| Compound | Symmetry | System | Method | E_form [eV/atom] | measured |
|---|---|---|---|---|---|
| RaPbO₃ | Pm3̄m, no. 221 | - | r2SCAN meta-GGA | -1.84 | - |
| MgNi₃O₇ | R3̄c, no. 167 | - | r2SCAN meta-GGA | -1.25 | - |
| YDS | P4₁2₁2, no. 92 | - | r2SCAN meta-GGA | -3.50 | - |
| In3AlAs4 | P-43m | - | r2SCAN+rVV10 | -0.41 | - |
| Ca₄CoHf₆Ti₅O₂₇F | P1, no. 1 | - | r2SCAN+rVV10 | -3.50 | - |
| NaBaAgSiTe₄ | I4̄, no. 82 | - | r2SCAN meta-GGA | -0.84 | - |
| Ca₃H₃Cl | P4/nmm, no. 129 | - | r2SCAN meta-GGA | -1.02 | - |
| RaSiI | I4̄2m, no. 121 | non-spin-polarized | r2SCAN meta-GGA | -1.17 | - |
| CoCu5AgBe3 | P4mm | - | r2SCAN meta-GGA | -0.06 | - |
| Ba₃SnTe | Pnma, no. 62 | - | r2SCAN meta-GGA | -1.19 | - |
| Ag2ZnSnTe2S2 | Fmm2 | - | HSEsol | -0.34 | - |
| ScTi₂W₂MoC₆ | P6₃/mmc, no. 194 | - | r2SCAN meta-GGA | -0.56 | - |
| LuBiB₁₅C₁₁N₁₅H₂₆Te₃ | P1, no. 1 | - | r2SCAN+rVV10 | -0.74 | - |
| Y₂MnO₅ | C2/m, no. 12 | - | GGA-PBEsol | -2.96 | - |
| zinc-blende GeC | F-43m | - | HSEsol | 0.35 | - |
| Li₅AuTa₂Te₈ | P4̄2m, no. 111 | - | r2SCAN meta-GGA | -0.71 | - |
| Ag₆Sn₃Ge₄Si₃P₁₂ | R3, no. 146 | - | r2SCAN+rVV10 | -0.12 | - |
| Ni2Cr2Ge2O9 | P-3c1 | - | r2SCAN+U | -1.87 | - |
| Mg₂HfB₆ | Cmmm, no. 65 | - | r2SCAN meta-GGA | -0.47 | - |
| Ta(AsO₃)(TeO₃) | P2₁, no. 4 | - | r2SCAN+rVV10 | -1.93 | - |
| AuGaO₂ | R3̄m, no. 166 | - | HSE06 hybrid DFT | -1.19 | - |
| Ca₂MgBe₂P₂S₂ | P3̄m1, no. 164 | - | HSE06+D3 | -1.37 | - |
| MgBe3NOF9 | P3c1 | - | r2SCAN+rVV10 | -3.01 | - |
| chalcopyrite-type BeSiP₂ | - | - | HSE06 hybrid DFT | -0.46 | - |
| Ra₈Hg₄Sn₃Bi | P4/mmm, no. 123 | - | r2SCAN meta-GGA | -0.61 | - |
| BeAl2TiO6 | Pnma | - | r2SCAN+U | -3.32 | - |
| Ac₂Ge₂O₇ | P2₁/c, no. 14 | - | r2SCAN meta-GGA | -2.81 | - |
| tungsten(IV) oxide | P2₁2₁2₁, no. 19 | - | r2SCAN+U | -1.91 | WO2 (monoclinic, P21/c): formation enthalpy = -589.5 kJ/mol (298 K) |
| zero-dimensional perovskite Cs₄SnBr₆ | - | - | r2SCAN meta-GGA | -1.74 | - |
| CoPtSi | Pnma, no. 62 | - | r2SCAN meta-GGA | -0.47 | - |
| SbTe4 | P21/m | - | rev-vdW-DF2 | -0.02 | - |
| PtO2 | Pnma | - | r2SCAN meta-GGA | -0.58 | PtO2 (phase not stated): formation enthalpy = -134 kJ/mol, or -0.464 eV/atom (298 K) |